PBEsol+D3(BJ) run on zinc blende ZnTe finished: hole effective mass mh* harmonically averaged over directions = 0.193 mₑ [lab value: hole mass 0.6 m_e (zincblende)]
PBEsol+D3(BJ) run on C5H5FIN in P21/m (remark: doubtful) finished: hole effective mass mh* harmonically averaged over directions = 3.183 mₑ